## orthorhombic Sr2CaBr6 (space group Pnnm)
DFT (r2SCAN) results
volume: 36.4 Å³/atom

## Li5CuO3 (space group Imm2)
r²SCANh results
volume: 8.4 Å³/atom

## rhombohedral Cu2MgTe2 (space group R-3m)
r²SCAN+rVV10 results
volume: 22.2 Å³/atom

## orthorhombic potassium cadmium trichloride (space group Pnma)
DFT (PBE) results
volume: 27.4 Å³/atom

## triclinic Ca3Fe2Ir2O12 (space group P1)
r²SCAN+rVV10 results
volume: 11.4 Å³/atom

## trigonal Na3MnScO3F2 (space group P3m1)
r²SCAN+U results
volume: 12.1 Å³/atom

## hexagonal SrIr3GaSi (space group P-6m2)
DFT (r2SCAN) results
volume: 17.3 Å³/atom

## tetragonal Li2CoBO4 (space group I-4)
r²SCAN+U results
volume: 9.0 Å³/atom

## SrAu2Ga2 (space group P4/nmm)
DFT (r2SCAN) results
volume: 21.4 Å³/atom

## monoclinic Eu2(SO4)3 (space group C2)
DFT (r2SCAN) results
volume: 18.2 Å³/atom

## tetragonal strontium cobalt vanadate (space group I4_1cd)
r²SCAN+U results
volume: 12.2 Å³/atom

## Ti3Re4Ni2 (space group I4/mmm)
DFT (r2SCAN) results
volume: 14.0 Å³/atom